Simulation summary

Formula & Symmetry & System & Theory & Remark & Result \\
\hline
corundum-type titanium(III) oxide & - & H-for-O substitution, 16.7% H & WC & doubtful: the average over energy may be far from the value at the Fermi level itself, and can even change the other way & average DOS within approximately ±0.4 eV of the Fermi level 0.542 states/eV per atom \\
ScSe$_{5}$ & Cmcm & - & r²SCAN & doubtful & average DOS within approximately ±0.4 eV of the Fermi level 0.359 states/eV per atom \\
Zr2Al3 & Fdd2 & W substituting for Zr, 1 in 12 & r²SCAN & - & average DOS within approximately ±0.4 eV of the Fermi level 0.429 states/eV per atom \\
Cu3Au-type PtCu$_{3}$ & - & - & BEEF-vdW & - & average DOS within approximately ±0.4 eV of the Fermi level 0.472 states/eV per atom \\
Nb2MoWSe8 & Pmm2 & - & r2SCAN+D3(BJ) & - & average DOS within approximately ±0.4 eV of the Fermi level 0.476 states/eV per atom; polycrystalline shear modulus in the Voigt-Reuss-Hill approximation 30.92 GPa; Hill Young's modulus E$_{H}$ 76.85 GPa; excess enthalpy over a mechanical mixture of Pmma NbMoSe$_{4}$ and Pmma NbWSe$_{4}$ -0.120 meV/atom; Hill-averaged Poisson ratio 0.243 \\
Ti$_{4}$NiC$_{2}$ & Cmcm & Mn-for-Ni substitution, 1 in 6 & r2SCAN+rVV10 & - & average DOS within approximately ±0.4 eV of the Fermi level 0.536 states/eV per atom \\
Ta$_{3}$NbMo$_{4}$ & P4/mmm & Zr-for-Ta substitution (site 3 of 3), 1 in 12 & HSE06 & - & average DOS within approximately ±0.4 eV of the Fermi level 0.661 states/eV per atom \\
Si$_{2}$CGe & Cm & neutral vacancy on the Si sublattice (site 3 of 8), 48-atom cell & r²SCAN & - & average DOS within approximately ±0.4 eV of the Fermi level 0.159 states/eV per atom \\
Sc$_{5}$Al$_{3}$ & P4/mmm & neutral vacancy on the Al sublattice (site 2 of 2), 32-atom cell & r²SCAN & - & average DOS within approximately ±0.4 eV of the Fermi level 0.902 states/eV per atom \\
YNb$_{2}$Fe$_{2}$ & I4/mmm & - & r²SCAN & - & average DOS within approximately ±0.4 eV of the Fermi level 0.684 states/eV per atom \\
α-titanium aluminum carbide 312 & - & Sn-for-Ti substitution (3-fold site), 1 in 24 & r²SCAN & - & average DOS within approximately ±0.4 eV of the Fermi level 0.296 states/eV per atom \\
TaCo2Al & Fm-3m & Ir substituting for Co, 1 in 16 & HSE06 & - & average DOS within approximately ±0.4 eV of the Fermi level 0.164 states/eV per atom; spin polarisation near the Fermi level 70.43 %; net spin magnetisation per cell 16 Bohr magnetons; maximum spin magnetic moment on a single atom 1.459 Bohr magnetons \\
CdSnAsSb & R3m & In-for-Cd substitution, 1 in 7 & r2SCAN+SOC & - & average DOS within approximately ±0.4 eV of the Fermi level 0.144 states/eV per atom \\
Mn$_{3}$FeNi$_{12}$ & Cmmm & neutral vacancy on the Ni sublattice (site 4 of 5), 32-atom cell & r2SCAN+rVV10 & - & average DOS within approximately ±0.4 eV of the Fermi level 0.613 states/eV per atom; spin polarisation near the Fermi level -38.34 %; net spin magnetisation per cell 43.44 Bohr magnetons; maximum spin magnetic moment on a single atom 3.687 Bohr magnetons \\
Zr4InC2Se & P-6m2 & neutral In vacancy, 32-atom cell & PBEsol & - & average DOS within approximately ±0.4 eV of the Fermi level 0.357 states/eV per atom \\
NiAu$_{7}$ & Fm-3m & neutral vacancy on the Au sublattice (next to 12 Au), 32-atom cell & rMS-RPBEl & doubtful: the average over energy may be far from the value at the Fermi level itself, and can even change the other way & average DOS within approximately ±0.4 eV of the Fermi level 0.582 states/eV per atom \\
WNi$_{3}$ & Pm-3n & - & r²SCAN & - & average DOS within approximately ±0.4 eV of the Fermi level 0.402 states/eV per atom \\
Mo$_{7}$Ni & Im-3m & - & TM & - & average DOS within approximately ±0.4 eV of the Fermi level 0.866 states/eV per atom \\
Cr$_{3}$GaC$_{2}$ & P6$_{3}$/mmc & - & PBEsol & - & average DOS within approximately ±0.4 eV of the Fermi level 0.980 states/eV per atom; spin polarisation near the Fermi level 7.57 %; maximum spin magnetic moment on a single atom 0.671 Bohr magnetons \\
NbWAl$_{10}$ & P312 & Cd-for-Al substitution (site 2 of 5), 1 in 40 & PBEsol & - & average DOS within approximately ±0.4 eV of the Fermi level 0.421 states/eV per atom \\
Fe$_{11}$Ge$_{5}$ & Pm-3m & - & r2SCAN-L & - & average DOS within approximately ±0.4 eV of the Fermi level 0.844 states/eV per atom; spin polarisation near the Fermi level -36.21 %; maximum spin magnetic moment on a single atom 2.644 Bohr magnetons \\
Zr$_{6}$FeGa$_{2}$ & P-62m & - & HSE06 & - & average DOS within approximately ±0.4 eV of the Fermi level 0.824 states/eV per atom \\
rock-salt ZrN & Fm-3m & Ca substituting for Zr, 1 in 27 & HISS & - & average DOS within approximately ±0.4 eV of the Fermi level 0.233 states/eV per atom \\
Ca$_{2}$Mg$_{6}$Y & P6/mmm & - & r²SCAN & - & average DOS within approximately ±0.4 eV of the Fermi level 0.767 states/eV per atom \\
Ti$_{8}$AlS$_{9}$ & R3m & far pair & HSE06 & - & average DOS within approximately ±0.4 eV of the Fermi level 0.202 states/eV per atom \\
MgSc$_{2}$Zr & P4/mmm & W-for-Zr substitution, 1 in 8 & PBEsol & - & average DOS within approximately ±0.4 eV of the Fermi level 1.077 states/eV per atom \\
Cu3Au-type Pt$_{3}$Sn & - & Al-for-Sn substitution, 1 in 8 & PBEsol & - & average DOS within approximately ±0.4 eV of the Fermi level 0.371 states/eV per atom \\
TaTi$_{3}$Si$_{2}$Ge$_{2}$ & Pmm2 & Mo-for-Ta substitution, 1 in 4 & LDA & - & average DOS within approximately ±0.4 eV of the Fermi level 0.608 states/eV per atom \\
Mg$_{3}$ZnAl$_{3}$Ge$_{2}$ & P31m & neutral Mg self-interstitial, 27-atom cell & HSE06 & - & average DOS within approximately ±0.4 eV of the Fermi level 0.288 states/eV per atom \\
Nb$_{2}$NiAl$_{3}$ & P6$_{3}$/mmc & - & PBEsol & - & average DOS within approximately ±0.4 eV of the Fermi level 0.485 states/eV per atom; polycrystalline shear modulus in the Voigt-Reuss-Hill approximation 113.3 GPa; Hill Young's modulus E$_{H}$ 277.4 GPa; second-order elastic constant C$_{11}$ 316.8 GPa; second-order elastic constant C$_{12}$ 70.63 GPa; second-order elastic constant C$_{13}$ 106.0 GPa \\
Mn$_{2}$ZnC & P6$_{3}$/mmc & N-for-C substitution, 25% N & optB86b-vdW & - & average DOS within approximately ±0.4 eV of the Fermi level 0.667 states/eV per atom; spin polarisation near the Fermi level -3.05 %; net spin magnetisation per cell 14.82 Bohr magnetons; maximum spin magnetic moment on a single atom 1.967 Bohr magnetons \\
Ta$_{4}$V$_{2}$C$_{3}$ & P3m1 & - & HISS & - & average DOS within approximately ±0.4 eV of the Fermi level 0.276 states/eV per atom \\